Computed values

Compound & Case & Method & Remark & Result \\
\hline
bare Ru(0001) & reaction Hf(NEtMe)4 → C12H31HfN4* + H* (by C-H scission; Hf(NEtMe)4 = tetrakis(ethylmethylamido)hafnium) at a full inhibitor layer of acetylacetone (enol) (bound by Hacac → C5H7O2* + ½ H2; 2.5 per nm²), less one molecule per cell,, 1.57 nm² cell & optB88-vdW//r2SCAN+rVV10 & not checked against measurements; a product has no bond to the surface, and might desorb & reaction energy with the products still adsorbed, referenced to the separated reactants -0.92 eV \\
porous OSG (SiCOH) with CH3/Si = 2/3 (Si₂₇C₁₈O₄₅H₅₄ cell) & reaction Si-O + HF → Si-F + H-O of one molecule with one Si-O bond, lowest found in a search over such bonds & r2SCAN on r2SCAN+rVV10 geometries & the same calculation in r2SCAN+rVV10 missed its lab check on reaction energies; the glass is a bond-switching model & energy of the product minus that of the free molecule plus the empty glass -0.60 eV \\
bare Mo(110) & reaction Ru(PhEt)(Et-chd) → C16H21Ru* + H* (by C-H scission; Ru(PhEt)(Et-chd) = (1-ethyl-1,4-cyclohexadiene)(ethylbenzene)ruthenium), 1.12 nm² cell & optB88-vdW//r2SCAN+rVV10 & not checked against measurements & reaction energy with the products still adsorbed, referenced to the separated reactants -4.47 eV \\
hydroxylated monoclinic HfO2(-111), with 2.3 terminal OH and 2.3 bridging OH per nm² & reaction O-H* + O-Hf(OH)3* → (O)2Hf(OH)2* + H2O (condensation; following O-H* + HfCl4 → O-HfCl3* + HCl and then O-HfCl3* + H2O → O-HfCl2(OH)* + HCl and then O-HfCl2(OH)* + H2O → O-HfCl(OH)2* + HCl and then O-HfCl(OH)2* + H2O → O-Hf(OH)3* + HCl; the grafted Hf is bonded to two O and one OH of the surface), 1.31 nm² cell & HSE06-D3(BJ)//r2SCAN+rVV10 & not checked against measurements & energy of reaction to the separated products 1.93 eV; ΔE_r to the adsorbed product state, prior to desorption 0.78 eV; product desorption energy 1.15 eV \\
OH-terminated amorphous Ta₂O₅ (4.7 OH nm⁻²) & reaction Ru(tmm)(CO)3 → Ru(tmm)(CO)2* + CO (Ru(tmm)(CO)3 = tricarbonyl(trimethylenemethane)ruthenium) at a full inhibitor layer of acetic acid (bound by AcOH + OH* → C2H3O2* + H2O; 3.9 per nm²), 1.27 nm² cell & ωB97M-V//r2SCAN+rVV10 & not checked against measurements; one patch of a glass that a learned potential made; the reference layer relaxed to a lower form; the slab has a lower form & reaction energy with the products still adsorbed, referenced to the separated reactants 0.07 eV \\
otherwise clean Si(001)-2×1, with its top two layers of Ge & reaction H* + H* → H2(g) (recombinative desorption) at neighbouring atoms of two dimers in one row (Ge-H and Ge-H), 2.36 nm² cell & rev-vdW-DF2//r2SCAN+rVV10 & not checked against measurements; the reference surface relaxed to a lower form & energy of reaction to the separated products 0.58 eV; ΔE_r to the adsorbed product state, prior to desorption 0.51 eV; product desorption energy 0.07 eV \\
reaction Co(acac)3* → Co(acac)2* + acac* on Si-terminated CoSi2(111) & acac: acetylacetonate & r2SCAN+rVV10//rev-vdW-DF2 & this method puts whole depositions too far uphill & ΔE_rxn (species adsorbed separately) -1.40 eV \\
disordered RuO2 layer on Ru(0001), with 3.8 OH per nm² (a model of ruthenium's native oxide) & reaction O-H* + HfCl4 → O-HfCl3* + HCl at a full inhibitor layer of (dimethylamino)trimethylsilane (bound by SiMe3(NMe2) + H* → SiC3H9* + C2H7N; 2.5 per nm²), 1.57 nm² cell & rev-vdW-DF2//r2SCAN+rVV10 & not checked against measurements; its electronic state is in doubt; one patch of a glass that a learned potential made; other bonds change too; the inhibitors move aside, over an unknown barrier & reaction energy between isolated reactants and isolated products -0.72 eV \\